Compound & Space group & Method & Remark & Formation energy from the elements [eV atom⁻¹] \\
\hline
RbLiCdS₂ & I4̄m2 & DFT-PBEsol & - & -1.1 \\
RuBiSe & P2₁/c & optB88-vdW & doubtful: it includes the strain energy of another functional's geometry & -0.2 \\
YClBr₂ & C2/m & rVV10 & - & -2.3 \\
CuBiHfS₄ & Imma & PET-OMat-S (machine-learned potential) & - & -0.8 \\
Ga5N2As3 & R3m & DFT-HSE06 & - & -0.1 \\
CdMgZnTe3 & Cc & PBEsol+D3 & - & -0.4 \\
LaEr2In3 & P4/mmm & PET-OMat-S (machine-learned potential) & - & -0.5 \\
InAl₆P₇ & Imm2 & DFT-HSE06 & - & -0.7 \\
Sn₅Pb₃Si₂ & Cm & DFT-PBEsol & - & 0.2 \\
BaNi₃Zn₂ & P6/mmm & DFT-r2SCAN & - & -0.1 \\
NaPtPS₄ & I4/mcm & DFT-PBEsol & - & -0.6 \\
TiPtPdZn & I-4m2 & optB88-vdW & - & -0.7 \\
Sn4S6TeSe & Cm & optB86b-vdW & doubtful: it includes the strain energy of another functional's geometry & -0.5 \\
Cs₂MgSnTe₄ & I4̄2m & DFT-HSE06 & doubtful: it includes the strain energy of another functional's geometry & -0.9 \\
GeBi₄STe₆ & P3̄m1 & rVV10 & - & -0.2 \\
WMoTiC₃ & P6̄ & r²SCAN+rVV10 & - & -0.2 \\
KIrS₂ & P3̄m1 & r²SCAN+SOC & - & -0.9 \\
Y₄Te₃SeS₃ & C2 & MACE-MPA-0 (machine-learned potential) & - & -1.7 \\
ordered Mg₀.₂Cd₀.₈Te₀.₄S₀.₆ & Cm & DFT-r2SCAN & - & -0.8 \\
RbSbO2 & C2/c & TPSS & doubtful: it includes the strain energy of another functional's geometry & -1.6 \\
BaGaAlS₄ & P4/nbm & DFT-r2SCAN & - & -1.6 \\
ordered Hg₀.₂₅Zn₀.₇₅Te & R3m & DFT (LDA) & - & -0.3 \\
GaBP₂ & R3m & DFT-PBEsol & - & -0.2 \\
Ba₂IrAuN & P4/mmm & DFT (LDA) & - & -0.8 \\